LiAgIn2Se4 [I-4] | GLLB-SC | hole mass (harmonic mean over directions): 0.570 m_e
wurtzite CdSe [P63mc], +6.75% [0001]/[11-20] shear strain | LAK | hole mass (harmonic mean over directions): 0.328 m_e | energy relative to the unstrained cell: 5.886 meV/atom | shear stress: 0.911 GPa; vs lab value: unstrained CdSe (P63mc): hole mass 0.6 m_e (density-of-states)
Rb2MgCdF6 [Fm-3m], +1% biaxial strain in the (001) plane | PBEsol (remark: doubtful: two programs disagree under PBEsol) | hole mass (harmonic mean over directions): 7.032 m_e
CSe2 [P42/mnm] | optPBE-vdW (remark: doubtful) | hole mass (harmonic mean over directions): 1.925 m_e
C4H7BrINS2 [Cc], -4.5% uniaxial deformation along [100], cell otherwise fixed | rVV10 | hole mass (harmonic mean over directions): 1.946 m_e | energy relative to the unstrained cell: 1.794 meV/atom | uniaxial stress, positive in tension: -0.983 GPa
La2Te2S [R-3m], +3% (0001) biaxial strain, out-of-plane dimension fixed | r2SCAN+D4 | hole mass (harmonic mean over directions): 1.442 m_e | energy relative to the unstrained cell: 13.55 meV/atom | mean in-plane stress, positive in tension: 1.879 GPa
Na4ZnP2 [R-3m] | vdW-DF-cx | hole mass (harmonic mean over directions): 0.873 m_e
C6H12N2S4 [P-1] | LDA (remark: doubtful: the gap is so narrow that the bands may be inverted) | hole mass (harmonic mean over directions): 1.431 m_e